First-principles data

With HSE06//r²SCAN+rVV10, we obtain for anatase-phase TiO<sub>2</sub>(101) slab, bare at the start, after O → 2 Cl replacement at 2.6 O sites per nm² (lateral cell area of 1.16 nm²) a highest occupied energy level of the slab with respect to vacuum of -8.88 eV and an E<sub>CBM</sub> − E<sub>vac</sub> of the slab of -5.59 eV. With r²SCAN+rVV10, we obtain for the etch step (*O)SiF3 + HF(g) + H2O(g) → *OH + H2O(g) + SiF4(g) (HF breaking the last Si-O back bond, with H2O as the proton's relay; once the site has reacted with 1 HF) on (0001) face of alpha-quartz SiO<sub>2</sub> bearing 9.7 fluorine atoms per square nanometer (periodic slab with a lateral area of 1.44 nm²) (remark: one edge is a state of the slab's back) a slab valence band maximum (VBM) including surface states, relative to vacuum, before reaction of -9.24 eV, a lowest unoccupied level of the slab relative to the vacuum level before reaction of -2.68 eV, a highest occupied energy level of the slab relative to vacuum after the reaction step and removal of any gaseous product of -9.00 eV and an E<sub>LUMO</sub> − E<sub>vac</sub> of the slab (after the step, any gaseous product desorbed) of -2.51 eV.